Simulation summary

## antipolar orthorhombic (Pbca) HfO2 with Yb on 18.8% of the cation sites and compensating vacancies on 4.69% of the O sites, stress-free, one quasi-random Hf26Yb6O61 cell
r2SCAN+rVV10 results
remark: the antipolar phase is strongly distorted
effective coordination number of Yb: 6.6
mean bond length around Yb: 2.265 Å
effective coordination number of Hf: 6.6
mean bond length around Hf: 2.124 Å
effective coordination number of O: 3.4
mean bond length around O: 2.143 Å

## ytterbium-doped tetragonal ZrO2 (space group P42/nmc) with Yb on 6.25% of its cation sites and compensating vacancies on 1.56% of its O sites, stress-free, Zr30Yb2O63 SQS supercell, one configuration
r2SCAN+rVV10 results
effective coordination number of Yb: 7.6
mean bond length around Yb: 2.292 Å
effective coordination number of Zr: 6.8
mean bond length around Zr: 2.159 Å
effective coordination number of O: 3.5
mean bond length around O: 2.166 Å